First-principles data

Compound; Symmetry; System; Method; Remark; ⁹¹Zr Fermi contact term A_iso [MHz]
baddeleyite (ZrO2); -; point defect Rh_Zr, charge +2, spin 3/2, about C1 symmetry, nucleus: Zr with 7 O at 2.03 to 2.29 Å, 3.8 Å from the atom with the most spin; DD-PBE0 on HSE06 geometries; "hardly checked against measurements for such a metal; a lower, rearranged state exists; the isotropic part is numerically unsure by about 3 MHz; the isotropic part lacks core polarization"; 3.10
ordered Hf0.5Zr0.5O2; Pc; point defect Cr_Hf, polar orthorhombic phase, Hf and Zr in alternate (001) planes, charge +1, spin 1/2, about C1 symmetry, nucleus: Zr with 7 O at 2.03 to 2.30 Å, 3.33 Å from the atom with the most spin; r²SCAN on HSE06 geometries; "hardly checked against measurements for such a metal; may be spin-contaminated; the isotropic part is numerically unsure by about 3 MHz; the isotropic part lacks core polarization; in a test radical the isotropic part was over 25% off the all-electron value"; -12.8
monoclinic HfO2; -; Zr_Hf-O_i complex, charge -1, spin 1/2, about C1 symmetry, nucleus: Zr with 8 O at 2.06 to 2.38 Å, part of the defect, 2.35 Å from the atom with the most spin; DFT-HSE06; "this charge is never the stable one; the isotropic part is numerically unsure by about 3 MHz; the isotropic part lacks core polarization"; 4.16
wurtzite AlN; P63mc; S on N's site next to Zr on Al's site, charge +1, spin 1/2, about Cs symmetry, nucleus: Zr with 4 N at 2.04 to 2.42 Å and 1 S at 2.44 Å, part of the defect and with the most spin; DFT-HSE06; "hardly checked against measurements for such a metal; much of the isotropic part may be the PAW potential's error; the isotropic part is numerically unsure by about 3 MHz; the orbital term is left out, and may be large; the isotropic part lacks core polarization"; 86.5